We ran r²SCAN+rVV10 on SiH3(NMe2) adsorbed on Ge(100)-(2×1), with one Cl on each dimer atom (coverage 0.78 per nm², reacted: split into SiC2H8NCl (with Cl from the surface, unbound) and H (on Ge), 1 Si-H bond opened) (remark: not checked against measurements; other products may be lower) and found that its reactive adsorption energy from the gas (negative if exothermic) is -0.90 eV. When the reaction [C4H9O3P]H* + Hf(NMe2)4 → [C4H9O3P]Hf(NMe2)3* + HNMe2 (Hf(NMe2)4 = tetrakis(dimethylamido)hafnium) at a full inhibitor layer of butylphosphonic acid (bound by BuPO3H2 + OH* → PC4H10O3* + H2O; 0.7 per nm²) on SiOCH, modeled as methylated amorphous SiO2 with 2.8 Si-CH3 and 1.4 OH per nm² (slab cell with a surface area of 1.45 nm²) is calculated with rev-vdW-DF2//r²SCAN+rVV10 (remark: not checked against measurements; from a constrained structure, not a true saddle; one patch of a glass that a learned potential made; the slab may have a lower form), the transition-state energy (relative to the separated reactants) is -0.91 eV. When ZrO2, tetragonal, S.G. P42/nmc (epitaxially strained to the (001) plane of the polar phase at 0% biaxial strain, in its own lowest-energy orientation) is calculated with PBEsol (remark: the same calculation in r2SCAN+rVV10 missed its lab check), the mean static permittivity (at fixed strain) is 56.8, the static permittivity normal to the film (at fixed strain, with its fourfold axis in the film's plane) is 76.4, the lowest principal static permittivity (at fixed strain) is 19.0, the middle principal static permittivity (at fixed strain) is 74.9 and the highest principal static permittivity (at fixed strain) is 76.4. When Mg substituting for one Ir atom 0.7 Å beneath the stepped Ir(211) surface is calculated with rev-vdW-DF2 (remark: this method missed its lab check on pure metals), the substitution energy (Mg taken from solid Mg, Ir returned to solid Ir) is -1.65 eV and the segregation energy (from the like site 4.6 Å deep, negative if this site is favored) is -1.15 eV. We ran ωB97M(2)//PBE0-D3(BJ) on the gas-phase reaction [Mo(NMe2)4]2 → 2 Mo(NMe2)4 (remark: not checked against measurements; the dimer is a loose pair) and found that its dissociation enthalpy at 298 K is 19.9 kJ/mol. We ran r²SCAN on cubic aluminium (Fm-3m) (stretched along [111], otherwise unconstrained) (remark: past the first instability in r2SCAN) and found that its strain energy (at 17.5% tensile strain) is 122.2 meV/atom, its strain energy (at 20% tensile strain) is 150.3 meV/atom, its strain energy (at 22.5% tensile strain) is 178.9 meV/atom, its strain energy (at 25% tensile strain) is 207.5 meV/atom, its strain energy (at 27.5% tensile strain) is 235.9 meV/atom and its strain energy (at 30% tensile strain) is 263.6 meV/atom. When In on Si's site at the coherent twin boundary on (111) in Si (Fd-3m) (charge 0, with its carrier, as in a heavily doped crystal) is calculated with r²SCAN (VASP), the relaxation volume (far from the fault) is 11.4 Å³. When 4H hexagonal PbSnO3 (stress-free) is calculated with LDA (remark: not checked against measurements; the 4H hexagonal cell's phonons weren't tested), the energy relative to the perovskite phase is 328.6 meV per formula unit. We ran HSE06+rVV10 on r²SCAN+rVV10 geometries on one Cr atom on suspended single-layer 1H-WS2 with two adjacent S2 double vacancies, each an empty column (remark: the same calculation in r2SCAN+rVV10 missed its lab check; a lower path may be missing) and found that its energy relative to the free atom (at the transition state for passing through) is 0.30 eV and its energy relative to an adatom on the pristine sheet (at the transition state for passing through) is 1.13 eV. We ran r²SCAN+rVV10 on the etch step (*N)SiF3 + *Si-F → *N-*Si + SiF4(g), where the two that stay were already bonded before the step (SiF4 leaving, with a neighbour's F; once the site has reacted with 2 HF) on β-Si3N4(0001) with F and NH coverages of 6.0 and 6.0 nm⁻², respectively (A = 1.50 nm² per surface cell) (remark: this method missed its lab check on desorption; the product is barely a minimum) and found that its desorption energy of the gaseous product is 0.46 eV. We ran LAK on r²SCAN geometries on diamond-structure Ge (Fd-3m) in which Sb replaces 1.85% of the atoms (N_Sb = 8.1×10²⁰ cm⁻³) (periodic dopants in charge state q = 0, undoped lattice parameters from r2SCAN, w/o SOC, CB edge taken as Ec(L)) (remark: not checked against measurements) and found that its number of free electrons per dopant is 1. We ran r²SCAN + a Boltzmann size-effect model on auricupride (AuCu3) ((111)-oriented single crystal, current in the (111) plane at 90° to [10-1], completely diffuse boundary scattering at the surfaces) (remark: not checked against measurements; its bulk resistivity comes from a calculation that missed its lab check) and found that its thin-film resistivity at 295 K (5 nm thick) is 12.5 μΩ cm, its thin-film resistivity at 295 K (10 nm thick) is 7.86 μΩ cm and its thin-film resistivity at 295 K (20 nm thick) is 5.50 μΩ cm. When the reaction BuCN → C5H8N* + H* (by C-H scission; BuCN = pentanenitrile) on bare Ru(0001) (1.01 nm² cell) is calculated with optB88-vdW//r²SCAN+rVV10 (remark: not checked against measurements), the reaction energy (from the separated reactants to the adsorbed products) is -1.71 eV. When an In atom (neighbours O at 2.13, 2.14, 2.15 and 2.20 Å; nearest metal Ga at 3.12 Å; 1.36 Å from the defect) at an O vacancy (charge +1; the missing O was bonded to 1 In and 2 Ga; nearest metals In at 1.4 Å, Ga at 1.8 Å, Ga at 3.2 Å, Ga at 3.3 Å and Ga at 3.4 Å) in a-In–Ga–Zn–O with cation ratio In:Ga:Zn = 1:4:1 is calculated with LAK on r²SCAN geometries (remark: a learned potential made the glass; this form is never the stable one in HSE06), the net s spin on the atom (in its PAW sphere) is 0.066 electrons, the net p spin on the atom (in its PAW sphere) is 0.056 electrons and the net d spin on the atom (in its PAW sphere) is 0.010 electrons. We ran HSE06 on (Gd,Ga):Hf0.5Zr0.5O2, tetragonal P42/nmc, 6.25% Gd plus 6.25% Ga cation-site substitution with compensating vacancies on 3.12% of O sites (no applied stress, one SQS realization with cell contents Hf14Zr14Gd2Ga2O62) (remark: not checked against measurements; 4f levels left out) and found that its calculated band gap (counting any defect levels) is 5.68 eV. When polar orthorhombic (Pca21) ZrO2 with In on 6.25% of the cation sites and Ta on 6.25% of the cation sites (stress-free, one quasi-random Zr28In2Ta2O64 cell, uniform polarization reversal with the polar and spacer layers swapping roles) is calculated with PBEsol (remark: the same calculation in r2SCAN+rVV10 missed its lab check; another path to the same state is lower; real films switch at far lower fields), the intrinsic coercive field from the path's steepest slope (forward) is 13.6 MV/cm and the intrinsic coercive field from the path's steepest slope (backward) is 13.4 MV/cm. We ran optB88-vdW//rev-vdW-DF2 on the reaction Mo(N(CH3)2)* + H* → Mo* + HN(CH3)2* on Mo(111) (remark: this method puts whole depositions too far uphill) and found that its reaction energy (each species adsorbed separately) is 0.83 eV. We ran LAK on r²SCAN geometries on an In atom (neighbours O at 2.09, 2.09, 2.11, 2.14 and 2.17 Å; nearest metal In at 3.14 Å; 2.36 Å from the defect) at an O vacancy (charge +1; the missing O was bonded to 3 In and 2 Zn; nearest metals In at 2.4 Å, Zn at 2.4 Å, In at 2.5 Å, Zn at 2.5 Å and In at 2.6 Å) in a-In–Ga–Zn–O with cation ratio In:Ga:Zn = 4:1:1 (remark: a learned potential made the glass; it may ionize in a larger cell; this form is never the stable one in HSE06) and found that its net s spin on the atom (in its PAW sphere) is 0.002 electrons, its net p spin on the atom (in its PAW sphere) is 0.001 electrons and its net d spin on the atom (in its PAW sphere) is 0.002 electrons. We ran LAK + Boltzmann transport on a single F adatom per surface supercell on the Si-terminated (001) face of MnP-structured NiSi ((Ni) subsurface layer 0.59 Å below the top layer as cut, in-plane cell area 103 Å²) (remark: the same calculation in r2SCAN missed its lab check on pure metals; the bare face reconstructs in this cell) and found that its diffuseness 1 - p of electron scattering (share of drift momentum lost, 0 if specular) is 0.438, its added resistivity times thickness per surface of a thick film (averaged over current directions) is 7.86 μΩ cm nm, its added resistivity times thickness per surface of a thick film (current along [010]) is 9.07 μΩ cm nm, its added resistivity times thickness per surface of a thick film (current along [100]) is 6.62 μΩ cm nm, its diffuse-scattering cross-section per defect is 1.9 Å² and its rise in resistivity times thickness over the clean surface's, scaled to one defect per nm² is 0.34 μΩ cm nm. We ran r²SCAN on cubic carbon (Fd-3m) (shear plane (001), shear direction [100], remaining stresses zero) (remark: past the first instability in r2SCAN) and found that its strain normal to the plane (at 31.5% shear strain) is 7.2 %, its strain normal to the plane (at 35% shear strain) is 8.8 %, its strain normal to the plane (at 38.5% shear strain) is 10.5 % and its strain normal to the plane (at 42% shear strain) is 12.6 %. We ran DD-r²SCAN on the N_O–V_O pair in ferroelectric orthorhombic hafnium(IV) oxide (global-minimum configuration found for each charge state) (remark: the supercell may bias an open shell's anisotropy; not checked against measurements) and found that its lowest principal value of the elastic dipole (positive if it expands the crystal) (charge 0) is -3.0 eV, its middle principal value of the elastic dipole (positive if it expands the crystal) (charge 0) is 1.0 eV and its highest principal value of the elastic dipole (positive if it expands the crystal) (charge 0) is 5.0 eV. When the reaction TaCpN* → TaN* + (Cp)* on N-terminated ε-TaN(10-11) is calculated with harmonic transition-state theory on rev-vdW-DF2 (remark: this method missed its lab check on barriers), the log10 of the forward rate constant in s⁻¹ (200 °C) is -13.6, the log10 of the forward rate constant in s⁻¹ (300 °C) is -9.2, the log10 of the forward rate constant in s⁻¹ (400 °C) is -6.1 and the log10 of the backward rate constant in s⁻¹ (300 °C, per site at unit coverages) is -2.3. We ran scalar-relativistic Hartree-Fock on a pair of neutral Mn and Br atoms in vacuum (lowest-energy state found, with respect to the isolated atoms) (remark: not checked against measurements) and found that its interaction energy (0.25 Å apart) is 9155.5 eV, its interaction energy (0.3 Å apart) is 6007.0 eV, its interaction energy (0.35 Å apart) is 4107.0 eV, its interaction energy (0.4 Å apart) is 2785.8 eV, its interaction energy (0.45 Å apart) is 1955.2 eV and its interaction energy (0.5 Å apart) is 1421.5 eV. When La5Ni6In11 (Cmmm) (r2SCAN structure, axes c < a < b) is calculated with PBEsol + Boltzmann transport with a constant mean free path (remark: not checked against measurements), the transverse orbital magnetoresistance Δρ/ρ (averaged over three axes, with field times mean free path at 100 T nm) is 3.3 %, the transverse orbital magnetoresistance Δρ/ρ (averaged over three axes, with field times mean free path at 1000 T nm) is 75 %, the longitudinal orbital magnetoresistance Δρ/ρ (averaged over three axes, with field times mean free path at 100 T nm) is 1.3 % and the longitudinal orbital magnetoresistance Δρ/ρ (averaged over three axes, with field times mean free path at 1000 T nm) is 23 %.